Computed values

Cs3SbAsBr9 (P3m1), on the lattice of Cs3SbAsI9 by PBE+D3(BJ) => calculated smallest direct gap 2.214 eV
SnGeBi4Te8, sheet, +2% uniaxial strain along a shortest lattice vector by hybrid DFT (HSE06) => calculated smallest direct gap 1.250 eV